Simulation summary

Crystal	Case	Method	Remark	Result
hydroxylated α-cristobalite SiO₂(101) (single silanols, 4.9 OH/nm²)	reaction O-SiH3* + iPrOH → O-SiH2(OiPr)* + H2 (co-reactant's ligand exchange; following O-H* + SiH3(NiPr2) → O-SiH3* + HNiPr2; the grafted Si is bonded to one O of the surface), periodic cell with a 1.63 nm² cross section	r2SCAN+rVV10	charges from the smooth valence density	q_Bader(reacting Si) at the TS 2.91 e
β-Si₃N₄(0001) slab covered with 6.0 Cl/nm² and 6.0 NH/nm²	etch step (*N)SiCl3 + Cl2(g) → *NCl + SiCl4(g) (Cl2 breaking the last Si-N back bond; once the site has reacted with 2 HCl), periodic slab with a lateral area of 1.50 nm²	r2SCAN+rVV10	includes the strain of a crowded layer; charges from the smooth valence density	net Bader charge on the Si atom involved in the reaction at the transition state 2.79 e; net Bader charge on the N atom involved in the reaction at the transition state -1.79 e
4H-SiC(0001), with one H on each top Si atom	etch step (*C)3Si• + C2F6(g) → (*C)3SiF + CF3(CF2)(g) (the dangling bond taking F from C2F6), 0.98 nm² cell	r2SCAN+rVV10	on the hexagonally stacked one of this polytype's two terraces; charges from the smooth valence density	net Bader charge on the Si atom involved in the reaction at the transition state 2.41 e; net Bader charge on the F atom involved in the reaction at the transition state -0.63 e; net Bader charge on the C atom involved in the reaction at the transition state 1.62 e